Computed values

TiV2Mn intermetallic (Fm-3m, No. 225); r2SCAN (remark: doubtful: a missing or small moment may come from starting with too little spin, or none); mean density of states in a window of roughly ±0.2 eV centred on EF 1.395 states/eV per atom; ⟨vF⟩ 3.548 10⁵ m/s; VRH shear modulus G 41.01 GPa; polycrystalline Young's modulus (Hill) 114.9 GPa; single-crystal elastic constant C11 296.1 GPa; single-crystal elastic constant C12 141.6 GPa
Y2CoCu (P4/mmm); HSE06 (remark: not the ground state); total magnetic moment per atom 0.34 μ_B/atom
HfNi4Hg (F-43m); HISS+SOC; calculated band gap 0.00 eV
Zn2Ba4PNAs2 (Pm, No. 6), -1% biaxial strain parallel to (001); r2SCAN (remark: doubtful); mh* (harmonic average over directions) 0.328 m_e
BiCaSe2Br (C2/m, No. 12), +1.5% biaxial strain parallel to (001); N12; mh* (harmonic average over directions) 3.371 m_e
Y3As2Bi (P-3m1, No. 164), P3m1 ordering, 17% unlike pairs; r2SCAN; density 6.462 g/cc; mean nearest-neighbour distance 2.965 Å; a-axis length 4.209 Å; lattice parameter c 20.95 Å
GaAlCuCo2Ti (Amm2, No. 38); r2SCAN; reflectance at 589 nm 49.76 %; real refractive index (589 nm) 4.028; extinction coefficient at 589 nm 2.606; real refractive index (193 nm) 1.564; extinction coefficient at 193 nm 2.375
lutetium lead carbide (Lu3PbC) (Pm-3m, No. 221); HSE06; V/N 22.0 A^3/atom
SO2 (P21), at 1.5 GPa; CAM-B3LYP; calculated minimum vertical band gap 7.975 eV
C12H36Cl12O6S6Tc3 (P-1, No. 2); PBEsol+SOC; max. atomic spin moment ms 2.301 μ_B; maximum on-site orbital magnetic moment (absolute value) 0.037 μ_B
Sr2Ca2PBiO (I4mm, No. 107); SevenNet-0+D3(BJ) (machine-learned potential); formation energy -1.67 eV per atom
Al2Cd2Se3Te2 (P-3m1, No. 164), ε_biax = +3% in the (0001) plane, all other strains zero; rev-vdW-DF2; calculated band gap 0.76 eV
rubidium barium cadmium sulfide (Rb2BaCd2S4) (C2/m, No. 12); r2SCAN; conduction-band effective mass 0.31 m_e
palmierite-type strontium orthovanadate, -1.5% biaxial strain parallel to (0001); r2SCAN (remark: doubtful); mh* (harmonic average over directions) 1.968 m_e
C2CuN2Se2 (C2/m), at 2 GPa; r²SCAN+D3(BJ) (remark: doubtful); total magnetic moment per atom 0.00 μ_B/atom
Ni6Pt2LaCaB2 (P6/mmm, No. 191), +1% biaxial strain parallel to (0001); PBEsol+DMFT; calculated band gap 0.00 eV